Mg2ZnCoF8 (space group P-1) was studied in LDA, where its total magnetic moment per atom equals 0.25 μB/atom.
InAl2As3 (space group Cc) was studied in PET-OMat-S (machine-learned potential), where its volume per atom equals 25.3 Å³ per atom.
Within PBEsol, AuCu6In2 (space group C2/m) is found to have a bulk modulus of 134 GPa.
The (1 1 0) face of Heusler MgNi2Sb (4.3 Å thick layer) was studied in LDA, where its work function φ equals 3.84 eV.
Within r2SCAN+D3(BJ), a v_N× center in VNCl4 (space group P-1) (supercell size: 36 atoms) is found to have an average outward displacement of the defect's nearest neighbors of -0.539 Å and a greatest distance moved by any host atom of 0.979 Å.
Ag substituting for Ni (4-fold site) in Ca2Ni3GaSi4 (space group C222) (1 in 9) was studied in mBEEF (remark: doubtful: it includes the strain energy of another functional's geometry), where its substitution energy E_sub equals 0.48 eV.
The (1 1 0) face of ScZrNi2 (space group Fm-3m) (11.1 Å thick layer) was studied in LDA+SOC, where its DOS within ~0.2 eV of EF equals 0.891 states/eV per atom.
A Cd_Sb center in Nb5Ge2Sb (space group Fmmm) (1 in every 4 substituted) was studied in PBEsol, where its DOS within ~0.4 eV of EF equals 0.502 states/eV per atom.
Within r2SCAN+D4+SOC, a neutral Ga-on-Cu antisite in CuCd2GaTe4 (space group I-42m) (32-atom cell, from the pure elements) (remark: doubtful: it includes the strain energy of another functional's geometry) is found to have a formation energy E_f of 1.23 eV.
A neutral W vacancy (site 2 of 2) in Ti2TaW2N5 (space group P3m1) (40-atom cell, from the pure elements) was studied in r2SCAN, where its formation energy E_f equals -0.04 eV.
Within r2SCAN+SOC, a neutral Ti vacancy (site 1 of 2) in HfTi4C5 (space group C2/m) (30-atom cell, from the pure elements) (remark: doubtful: it includes the strain energy of another functional's geometry) is found to have a formation energy E_f of 9.34 eV.
Within PET-OMat-S (machine-learned potential), ZrVCo (space group Imma) is found to have a volume per atom of 15.1 Å³ per atom.
Y3Pt2Au3 (space group P31m) was studied in r2SCAN, where its DOS within ~0.4 eV of EF equals 0.528 states/eV per atom.
A Pt_Mn center (5-fold site) in eta-manganese(II) nitride (space group I4/mmm) (1 in every 24 substituted) was studied in r2SCAN+rVV10, where its DOS within ~0.4 eV of EF equals 0.281 states/eV per atom, its spin polarization near EF equals 14.08 %, its net spin magnetisation per cell equals 5.078 μB and its maximum site-projected spin moment equals 3.847 μB.
Within rVV10, Sb2CrS6 (space group C2/m) is found to have a DOS within ~0.2 eV of EF of 0.364 states/eV per atom, a spin polarization near EF of -32.63 %, a G_Hill of 20.71 GPa, a modulus of elasticity (Hill average) of 52.50 GPa, a maximum site-projected spin moment of 2.470 μB and a ν_VRH of 0.268.
Pb2Sn4S3Se3 (space group P-3m1) was studied in MACE-MPA-0 (machine-learned potential), where its volume per atom equals 27.2 Å³ per atom.
Within WC, the (1 1 0) face of CoNiAs (space group F-43m) (7.6 Å thick layer) (remark: doubtful: it includes the strain energy of another functional's geometry) is found to have a surface formation energy of 1.71 J/m^2.
The (0 0 1) face of WPt3 (space group Pmmn) (9.7 Å thick layer) was studied in MS-B86bl, where its DOS within ~0.2 eV of EF equals 0.668 states/eV per atom.
Within mBEEF, Ni2CuAuTe8 (space group C2/m) is found to have a calculated bandgap energy of 0.00 eV.
Within HSE06, the (0 1 0) face of Ag2Cu3In (space group Cm) (6.1 Å thick layer) (remark: doubtful: it includes the strain energy of another functional's geometry) is found to have a surface formation energy of 0.99 J/m^2.
Within HISS, a V_Mg× center in MgZr3 (space group Pmmn) (supercell size: 32 atoms) is found to have a DOS within ~0.4 eV of EF of 0.809 states/eV per atom.
A (010) film of CaZrO3 (about 10 Å thick (on the ordered crystal's own axes)) was studied in PBEsol, where its electron affinity (EA) equals 1.29 eV.
Within N12, a v_C× center (next to 6 Mo) in VMo3Ga2C2 (space group P3m1) (32-atom supercell, referenced to the pure elements) (remark: doubtful: it includes the strain energy of another functional's geometry) is found to have a formation energy E_f of 0.45 eV.
Within PBEsol, a V_Au× center (next to 2 Au and 6 Sn) in AuCuSn2 (space group P-3m1) (supercell size: 36 atoms) is found to have a DOS within ~0.4 eV of EF of 0.354 states/eV per atom.